First-principles data

formula  space group  method  density of states within about 0.2 eV of the Fermi level [states/eV per atom]
Sr2TaO4  I4/mmm  MS2  0.370